Computed values

Calculations on the conversion of adsorbed N(CH₃)₃ and adsorbed oxygen into adsorbed CH₃N(CH₂)CH₃ and adsorbed OH on Mo(110) with RPBE//rev-vdW-DF2 yield an activation energy relative to the separately adsorbed reactants of 1.59 eV.
Calculations on the H₂* + Br* → HBr* + H* step on the Si-terminated (110) facet of Mo₃Si with RPBE//rev-vdW-DF2 (remark: the top lies below the separated reactants or products) yield an activation energy relative to the separately adsorbed reactants of 1.12 eV.
With RPBE//rev-vdW-DF2, we obtain for the surface reaction SiCl* + H* → HCl* + Si* on the Ni/Si-terminated NiSi(111) surface an activation energy relative to the separately adsorbed reactants of 1.76 eV.
With RPBE//rev-vdW-DF2, we obtain for the step in which adsorbed AlH₃I and adsorbed TaI₄ react to give adsorbed TaHI₄ and adsorbed AlH₂I on Al-terminated Al₃Ta(110) an activation energy relative to the separately adsorbed reactants of 1.02 eV.
Calculations on the reaction Rh(hfac)(CO)2* + O* → Rh(hfac)(CO)* + CO2* on Rh(111) (hfac: hexafluoroacetylacetonate) with RPBE//rev-vdW-DF2 (remark: the saddle is only one stage's, and another may be higher; DFT didn't follow the whole path) yield an activation energy relative to the separately adsorbed reactants of 1.43 eV.
Calculations on NH₃* + O* → NH₂* + OH* over Ru(0001) at an O precoverage of 11.8 per nm² (supercell area of 1.02 nm²) with optB88-vdW//rev-vdW-DF2 (remark: the same calculation in rev-vdW-DF2 missed its lab check on clean surfaces' barriers) yield an activation energy relative to the separately adsorbed reactants of 1.84 eV, an Ea,rev (from separately adsorbed products) of 0.91 eV and a ΔΔE_TS (covered − clean, each vs. gas phase) of 1.41 eV.
Calculations on H₂(ads) + Cl(ads) → HCl(ads) + H(ads) on Al/Ir-terminated IrAl(110) with r²SCAN+rVV10//rev-vdW-DF2 (remark: the same calculation in rev-vdW-DF2 missed its lab check; only an estimate, as no saddle converged) yield an activation energy relative to the separately adsorbed reactants of 1.35 eV.
Calculations on the step in which adsorbed Ti(CH₃)Cl₃ and adsorbed SiCl₃ react to give adsorbed Ti(CH₃)Cl₂ and adsorbed SiCl₄ on Si-terminated C54-TiSi₂(111) with RPBE//rev-vdW-DF2 (remark: only an estimate, as no saddle converged) yield an activation energy relative to the separately adsorbed reactants of 1.75 eV.
With RPBE//rev-vdW-DF2, we obtain for the conversion of adsorbed CH₃N(C)CH₂C and adsorbed oxygen into adsorbed CH₃N(C)CHC and adsorbed OH on Ni(111) an activation energy relative to the separately adsorbed reactants of 1.22 eV.
With RPBE//rev-vdW-DF2, we obtain for the reaction TiHCpCl2* + H* → TiCpCl2* + H2* on Al-terminated γ-TiAl(110) (remark: may include the slab's own magnetism; only an estimate, as no saddle converged) an activation energy relative to the separately adsorbed reactants of 1.03 eV.
Calculations on the reaction H2O* + F* → HF* + OH* on Ir(111) precovered with 13.6 F per nm² (1.03 nm² cell) with rev-vdW-DF2 (remark: this method missed its lab check on clean surfaces' barriers; the barrier may be too low, as DFT didn't follow the whole path) yield an activation energy relative to the separately adsorbed reactants of 0.62 eV.
With rev-vdW-DF2, we obtain for the reaction Sc(Me-amd)* + H* → Sc* + HMe-amd* on Sc/Si-terminated ScSi(010) (axes c < a < b) (HMe-amd: N,N'-dimethylacetamidine, Me-amd: N,N'-dimethylacetamidinate) (remark: this method missed its lab check; the program warned about an electronic state) an activation energy relative to the separately adsorbed reactants of 2.68 eV.